Crystal, Symmetry, System, Method, Remark, Result
beta-Ga2O3, C2/m, "(F_O–Fe_Ga) defect complex, charge 0, spin 2, on the O site with 3 Ga at a mean 1.91 Å and the Ga site with 6 O at a mean 2.00 Å, about C1 symmetry, nucleus: O with 3 Ga at 1.86 to 2.01 Å and 1 Fe at 2.19 Å, 2.19 Å from the atom with the most spin, mean of 2 alike", DD-PBE0 on HSE06 geometries, "the sign means little, as η is near 1", ¹⁷O NQCC -3.12 MHz
bixbyite In2O3, Ia-3, "Co_In, charge -1, spin 3/2, on the In site with 6 O at a mean 2.19 Å, about C2 symmetry, nucleus: O with 1 Co at 2.09 Å and 3 In at 2.16 to 2.19 Å, 2.09 Å from the atom with the most spin, mean of 2 alike", r2SCAN on HSE06 geometries, -, ¹⁷O NQCC 1.31 MHz; integrated spin magnetization in the atom's Voronoi volume 0.048 electrons